tetragonal Pd2Be (I4/mmm) by RPBE (remark: not checked against measurements) => electron-phonon coupling constant λ 0.166, transport electron-phonon coupling constant λ_tr (along a) 0.147, transport electron-phonon coupling constant λ_tr (along c) 0.181, logarithmic average phonon energy ω_log 19.0 meV
B2 ScAg (Pm-3m) by DFT-PBEsol (remark: not checked against measurements) => electron-phonon coupling constant λ 0.374, transport electron-phonon coupling constant λ_tr 0.472, logarithmic average phonon energy ω_log 9.84 meV